First-principles data

Q: What does PET-MAD, harmonic (on a structure that the potential relaxed and DFT didn't) give for Na2O3Pd2 [P-1] (element: Pd)?
A: The lowest Γ-point optical phonon frequency from a machine-learned potential (negative if imaginary) is 113 1/cm, the MLIP highest zone-center phonon frequency without the non-analytical correction is 564 1/cm, the minimum phonon frequency over cell-doubling q-points with a machine-learned interatomic potential (negative values denote imaginary frequencies) is 57 1/cm, the largest imaginary phonon frequency from a machine-learning potential (given as negative, 0 if none) is 0 1/cm, the MLIP maximum phonon frequency is 585 1/cm and the MLIP-predicted mean phonon wavenumber is 306 1/cm.

Task: estimate the PET-OMat, harmonic (on a structure that the potential relaxed and DFT didn't) result for CrO6RuSr2 [Fm-3m].
Answer: lowest Γ-point optical phonon frequency from a machine-learned potential (negative if imaginary) -122 1/cm, MLIP highest zone-center phonon frequency without the non-analytical correction 790 1/cm, minimum phonon frequency over cell-doubling q-points with a machine-learned interatomic potential (negative values denote imaginary frequencies) -102 1/cm, largest imaginary phonon frequency from a machine-learning potential (given as negative, 0 if none) -122 1/cm, MLIP maximum phonon frequency 790 1/cm and octahedral tilt mode frequency (machine-learned potential, negative if imaginary) -122 1/cm

Task: estimate the PET-MAD, harmonic (on a structure that the potential relaxed and DFT didn't) result for KOH·2H2O [P4mm].
Answer: lowest Γ-point optical phonon frequency from a machine-learned potential (negative if imaginary) 80 1/cm, MLIP highest zone-center phonon frequency without the non-analytical correction 3846 1/cm, minimum phonon frequency over cell-doubling q-points with a machine-learned interatomic potential (negative values denote imaginary frequencies) 39 1/cm, largest imaginary phonon frequency from a machine-learning potential (given as negative, 0 if none) 0 1/cm, MLIP maximum phonon frequency 3856 1/cm and MLIP-predicted mean phonon wavenumber 1046 1/cm

Q: What does PET-MAD, harmonic (on a structure that the potential relaxed and DFT didn't) give for Br2CO2 [C2/m]?
A: The lowest Γ-point optical phonon frequency from a machine-learned potential (negative if imaginary) is 16 1/cm, the MLIP highest zone-center phonon frequency without the non-analytical correction is 2317 1/cm, the minimum phonon frequency over cell-doubling q-points with a machine-learned interatomic potential (negative values denote imaginary frequencies) is -32 1/cm, the largest imaginary phonon frequency from a machine-learning potential (given as negative, 0 if none) is -32 1/cm and the MLIP maximum phonon frequency is 2340 1/cm.

Task: estimate the a learned potential, harmonic, on a structure that the potential relaxed and DFT didn't result for Al2LiRbSe4 [Cc].
Answer: lowest Γ-point optical phonon frequency from a machine-learned potential (negative if imaginary) 48 1/cm, MLIP highest zone-center phonon frequency without the non-analytical correction 445 1/cm, minimum phonon frequency over cell-doubling q-points with a machine-learned interatomic potential (negative values denote imaginary frequencies) 30 1/cm, largest imaginary phonon frequency from a machine-learning potential (given as negative, 0 if none) 0 1/cm, MLIP maximum phonon frequency 447 1/cm and MLIP-predicted mean phonon wavenumber 198 1/cm

Task: estimate the a learned potential, harmonic, on a structure that the potential relaxed and DFT didn't result for Ag4C16Cl7Cs3 [Pm].
Answer: lowest Γ-point optical phonon frequency from a machine-learned potential (negative if imaginary) 8 1/cm, MLIP highest zone-center phonon frequency without the non-analytical correction 1573 1/cm, minimum phonon frequency over cell-doubling q-points with a machine-learned interatomic potential (negative values denote imaginary frequencies) 3 1/cm, largest imaginary phonon frequency from a machine-learning potential (given as negative, 0 if none) 0 1/cm, MLIP maximum phonon frequency 1620 1/cm and MLIP-predicted mean phonon wavenumber 544 1/cm

Task: estimate the a learned potential, harmonic, on a structure that the potential relaxed and DFT didn't result for B2Ir2Lu [Fddd].
Answer: lowest Γ-point optical phonon frequency from a machine-learned potential (negative if imaginary) 72 1/cm, MLIP highest zone-center phonon frequency without the non-analytical correction 819 1/cm, minimum phonon frequency over cell-doubling q-points with a machine-learned interatomic potential (negative values denote imaginary frequencies) 39 1/cm, largest imaginary phonon frequency from a machine-learning potential (given as negative, 0 if none) 0 1/cm, MLIP maximum phonon frequency 819 1/cm and MLIP-predicted mean phonon wavenumber 283 1/cm

Task: estimate the a learned potential, harmonic, on a structure that the potential relaxed and DFT didn't result for AuBiSe2 [P-3m1].
Answer: lowest Γ-point optical phonon frequency from a machine-learned potential (negative if imaginary) 38 1/cm, MLIP highest zone-center phonon frequency without the non-analytical correction 146 1/cm, minimum phonon frequency over cell-doubling q-points with a machine-learned interatomic potential (negative values denote imaginary frequencies) -43 1/cm, largest imaginary phonon frequency from a machine-learning potential (given as negative, 0 if none) -43 1/cm and MLIP maximum phonon frequency 165 1/cm